DFT-PBEsol gives Sn₃MgO₄ in P4mm (remark: doubtful: it includes the strain energy of another functional's geometry) a formation energy per atom of -1.56 eV atom⁻¹.